{"formula": "LaOH", "sg": "Fddd", "xc": "DFT (PBE)", "bulk elastic modulus [GPa]": 83}
{"formula": "TiSi2O6", "sg": "C2, no. 5", "xc": "LDA+U", "calculated Eg (direct) [eV]": 4.449}
{"formula": "Cd6ZnSTe6", "sg": "Cm, no. 8", "xc": "DFT (PBEsol)", "CBM effective mass [m₀]": 0.06}
{"formula": "TiMoN2", "sg": "P-6m2", "xc": "DFT (PBE)", "lowest zone-center optical phonon frequency (negative if imaginary) [cm^-1]": 233.3}
{"formula": "tetragonal BeSO4", "case": "pressure: 8 GPa", "xc": "revPBE", "calculated band gap [eV]": 7.57}
{"formula": "MnSe", "sg": "R-3m, no. 166", "case": "pressure: 4 GPa", "xc": "LAK", "calculated band gap [eV]": 1.56, "expt.": "MnSe (NaCl type, Fm-3m) at ambient pressure: band gap = 2.5 eV"}
{"formula": "As4P3I3", "case": "sheet, +4% biaxial strain in its plane", "xc": "DFT (PBE)", "remark": "doubtful", "VBM depth below vacuum [eV]": 5.45}
{"formula": "Cu2Te", "sg": "Imm2, no. 44", "xc": "DFT (PBE)", "total-energy difference E − E_Fm-3m [meV per atom]": 3.51}
{"formula": "RbPb2I5", "sg": "I4/mcm, no. 140", "case": "pressure: 2 GPa", "xc": "DFT (PBEsol)", "remark": "doubtful", "hole effective mass (harmonic mean over directions) [m₀]": 0.915}
{"formula": "HfTiCl8", "sg": "P2, no. 3", "xc": "PBE+D3(BJ)", "cell parameter a [Å]": 6.049, "cell parameter along the b axis [Å]": 7.310, "length of lattice vector c [Å]": 6.213, "D_calc [g/cm^3]": 3.241, "mean NN distance [Å]": 2.317, "lattice angle β of the conventional cell [degrees]": 108.0}
{"formula": "TaNbC", "sg": "P3m1", "case": "+3% biaxial strain in the (11-20) plane", "xc": "DFT (PBE)", "calculated band gap [eV]": 0.00}
{"formula": "ScInAlN3", "sg": "Imm2, no. 44", "xc": "GW (G₀W₀@PBE)", "calculated Eg (direct) [eV]": 3.108}